Computed values

compound	case	theory	remark	result
cubic Y₂O₃	Hᵢ center, using elemental reference phases for the atomic chemical potentials	rev-vdW-DF2 with HSE06 band edges	a lower state may be missing; not checked against measurements	midgap formation energy 0.23 eV; thermodynamically stable charge state at E_F = E_VBM + E_g/2 1 e
hydroxylated α-cristobalite SiO₂(101) with 4.9 single silanols per nm²	reaction O-SiCl3* + H → O-SiCl2* + HCl (ligand's removal by a hydrogen atom; following O-H* + SiCl4 → O-SiCl3* + HCl; the grafted Si is bonded to one O of the surface), 1.63 nm² slab cell	ωB97M-V//r²SCAN+rVV10	not checked against measurements	adsorption energy of the reactant before it reacts (negative values mean binding) 0.01 eV; E_rxn (separated products vs. separated reactants) 0.40 eV; pre-desorption reaction energy, from separated reactants to adsorbed products 0.10 eV; ΔE_des of the gaseous product 0.31 eV
bare Ru(0001) versus amorphous HfO2 with 6.7 OH per nm²	initial uptake of tetrakis(dimethylamido)hafnium after the inhibitor trimethoxy(propyl)silane (100 Pa; a full layer wherever it stays), precursor at 10 Pa	transition-state theory on optB88-vdW//r²SCAN+rVV10 (no better than guessing on published processes)	r2SCAN+rVV10 missed its lab check on sticking probabilities; first steps on ideal surfaces, not a film's selectivity; one patch of a glass that a learned potential made; the limits are for a further step that takes 1 s or no time; this approach missed its lab check on selectivity; uptake on Ru(0001) may be too high	lower limit of log10 r_uptake(Ru(0001)) − log10 r_uptake(HfO₂) at 150 °C -2.4; upper bound on log10 of the uptake-rate ratio, Ru(0001) to HfO₂, at 150 °C 7.9
elementary step SiH₂OH* + * → SiHOH* + H* on tetragonal MoSi₂(112) with Si termination	-	r²SCAN+rVV10//rev-vdW-DF2	not checked against measurements	ΔE of reaction with adsorbates at infinite separation -0.28 eV